Calculated properties

| crystal | symmetry | case | functional | remark | result |
|---|---|---|---|---|---|
| monoclinic Ge2SiS4 | P2_1/c | Ge_{Si} defect, growth conditions giving the lowest defect formation energy | r²SCAN+rVV10 with HSE06 band edges | - | formation energy with the Fermi level at midgap 0.17 eV |
| La5Tl3 | I4/mcm | (100) surface, ending in La over Tl | r²SCAN | - | mean in-plane tensile surface stress -0.2 N/m |
| tetragonal ZnIn2SnP4 | I-42m | Zr_{In} defect | DD-RSH-CAM | further charges may be stable | (0/+) thermodynamic transition level above the valence band edge 1.22 eV; (0/+) thermodynamic transition level below the conduction band edge 0.30 eV |
| hexagonal TaMnGe | P-62m | (10-10) facet, terminated by a half layer of Mn over Ge | r²SCAN | - | E_vac − E_F 4.19 eV |